Computed values

Compound  Symmetry  System  observed  Functional  Remark  E<sub>f</sub> [eV atom⁻¹]
Mg2HgZn3Te6  P3m1  -  -  LDA  doubtful: it includes the strain energy of another functional's geometry  -0.47
Hg<sub>2</sub>CrOF<sub>5</sub>  P3<sub>1</sub>  -  -  PBE+U  -  -2.00
TiMo  Pm-3m  -  -  r2SCAN  doubtful: it includes the strain energy of another functional's geometry  -0.01
Rb3K3Ag2O2  P4mm  -  -  PBE  -  -0.57
spinel MgCo<sub>2</sub>O<sub>4</sub>  -  started as I41/amd  -  PBE  -  -1.54
CaSO<sub>4</sub>  Pmn2<sub>1</sub>  -  CaSO4 (anhydrite, Cmcm): formation enthalpy = -342.4 kcal/mol (298 K)  PBE  -  -2.19
WTaGeSi<sub>3</sub>  P4mm  -  -  SevenNet-l3i5 (machine-learned potential)  -  -0.28
Sc2Co3As4  I4/mmm  -  -  PBE  -  -0.67
SbNb2VO10  Pm  -  -  r2SCAN  -  -2.39
ordered GaP<sub>0.8</sub>Sb<sub>0.1</sub>As<sub>0.1</sub>  Pm  -  -  r2SCAN  doubtful: it includes the strain energy of another functional's geometry  -0.44
La2Ag4CdGa  R-3m  -  -  r2SCAN+rVV10  doubtful: it includes the strain energy of another functional's geometry  -0.26
Li<sub>2</sub>Mg<sub>3</sub>As<sub>2</sub>Te  P4/mmm  -  -  LDA  doubtful: it includes the strain energy of another functional's geometry  -0.58